Calculated properties

When a substitutional silicon impurity at the hafnium site complexed with an interstitial hydrogen atom in monoclinic HfO₂ (charge +1, C1 symmetry, local vibrational mode: the 5th highest of 6, mainly a stretch of O-Si) is calculated with r2SCAN (remark: its lab check passed, but had no case like this; may lie within the host's longitudinal optical band), the harmonic frequency ω is 865 cm^-1, the ω_harm (defect ²⁸Si → ³⁰Si) is 854 cm^-1 and the harmonic LVM frequency with one ¹⁶O located 1.66 Å from the defect Si replaced by ¹⁸O is 846 cm^-1. When the reaction SiH4* + F* → SiH3* + HF* on Si-terminated tetragonal MoSi2(112) is calculated with rev-vdW-DF2, the Si–H distance in the transition state, breaking bond is 1.87 Å, the transition-state H–F distance for the bond being formed is 1.26 Å, the rigid-slab imaginary frequency at the first-order saddle point, given as a positive number is 1068 cm^-1, the net Bader charge on the adsorbate in the activated complex is -0.50 e and the ZPE correction to E_a,fwd is -0.10 eV. We ran HSE06 on r²SCAN geometries on an O atom (bonded to 2 In and 2 Ga; 3.61 Å from the defect) at an O vacancy holding one H (charge -1; as H on metal; the missing O was bonded to 3 In and 1 Ga; nearest metals In at 1.6 Å, In at 1.8 Å, In at 2.2 Å, Zn at 3.5 Å and Ga at 3.6 Å) in a-InGaZnO₄ (remark: such values missed their lab check; a learned potential made the glass; metals trap two of the electrons, and in HSE06 such forms are almost never as stable as charge +1; the sign means little, as η is near 1) and found that its oxygen-17 quadrupolar coupling C_Q is 1.41 MHz. When B migration by the vacancy mechanism in MnP-type NiSi (Pnma) (path: the lowest for long-range travel along one line, on Si's site, paired with a vacancy of Si) is calculated with PBEsol (remark: a rival form or path lies close; not checked against measurements), the migration volume (positive if pressure raises the barrier) is 3.8 Å³, the strain derivative of the migration barrier for biaxial strain in the (001) plane (tensile positive) is 4 meV/% and the strain derivative of the migration barrier for uniaxial stress along [100] (tensile strain positive) is -48 meV/%. We ran rev-vdW-DF2//r²SCAN+rVV10 on the reaction N-Hf(C5H5)(NMe2)2* + N2H4 → N-Hf(C5H5)(NMe2)(NHNH2)* + HNMe2 (co-reactant's ligand exchange; following N-H* + HfCp(NMe2)3 → N-Hf(C5H5)(NMe2)2* + HNMe2; the grafted Hf is bonded to one NH of the surface) on β-Si3N4(0001) with 6.0 NH2 and 6.0 NH per nm² (1.50 nm² cell) (remark: not checked against measurements) and found that its adsorption energy before reaction, E(adsorbed) − E(separated) is -0.46 eV, its net reaction energy including product desorption, from separated reactants to separated products is -0.11 eV, its E_rxn at the most stable site found (separated products vs. separated reactants) is -0.39 eV, its E_rxn with the gaseous product still adsorbed, relative to the separated reactants is 0.03 eV and its energy required to desorb the gaseous product is -0.14 eV. We ran r²SCAN+rVV10 on B3 (zinc blende) Al₀.₇₅Sc₀.₂₅N containing 6.25 at.% substitutional Zn (cation-site basis) and 2.08% compensating V_N (N-site basis) (stress-free, one quasi-random Al33Sc12Zn3N47 cell) and found that its volume per cation is 22.76 Å³. We ran r2SCAN on a substitutional nitrogen impurity at the oxygen site complexed with an interstitial copper atom in alpha-Al₂O₃ (in its lowest form at each charge) (remark: the supercell may bias an open shell's anisotropy; not checked against measurements) and found that its lowest principal value of the force dipole tensor at defect charge q = +2, Fermi level at the top of the valence band (positive when it dilates the crystal) is 9.5 eV, its intermediate principal value of the elastic dipole tensor (positive = expansive) for charge state +2, Fermi level at the VBM is 10.7 eV and its largest principal value of the elastic dipole tensor in charge state +2 with the Fermi level at the VBM (positive for lattice expansion) is 41.7 eV. We ran HSE06-D3(BJ)//r²SCAN+rVV10 on the reaction Hf(C2H5)3* + F* → Hf vacancy + HfF(C2H5)3(g) at a top Hf atom (originally bonded to 6 F) on HfF4(100) (1.52 nm² cell) (remark: not checked against measurements) and found that its energy to desorb the etch product is 2.61 eV. When the reaction Ni(tmeda)Cl2* + Al* → Ni(tmeda)Cl* + AlCl* on Al/Ni-terminated NiAl(110) (tmeda: tetramethylethylenediamine) is calculated with optB88-vdW//rev-vdW-DF2 (remark: this method puts whole depositions too far uphill), the surface reaction energy ΔE, each adsorbate in its own cell is -1.98 eV. When a Hf atom (bonded to 6 O at 1.98 to 2.51 Å; 2.5 Å from the defect's centre; 2.5 Å into the amorphous HfO2 from the interface) at interstitial H (charge +1; 0.2 Å into the amorphous HfO2 from the interface) in a stack of amorphous HfO₂ on an amorphous In₃GaZn₂O₈ substrate is calculated with r²SCAN ΔSCF on HSE06 geometries (remark: atoms' shifts narrowly missed their lab check; one small model of the interface; the frozen core made Hf's shifts 21% too large in test molecules), the Hf 4f CLS vs. mean BE inside defect-free a-HfO₂ is 0.62 eV. We ran RPBE on the Σ33 (225)[1-10] symmetric tilt grain boundary in bcc Mo (remark: not checked against measurements) and found that its W_sep (work of separation) is 4.10 J m⁻². We ran r²SCAN ΔSCF on r²SCAN+rVV10 geometries on a C atom (bonded to 3 H and C) of intact adsorbed HexSH on dehydrated amorphous SiO₂ with strained, exposed Si sites and 1.4 free OH/nm² (coverage 0.69 per nm²) (remark: its lab check passed, but had no case like this; one small patch, and a learned potential made the glass; the surface is metastable, as it has a lower form) and found that its C 1s XPS peak position on a binding-energy scale zeroed at the adsorbate-free surface's vacuum level and calibrated with one measured line is 289.89 eV.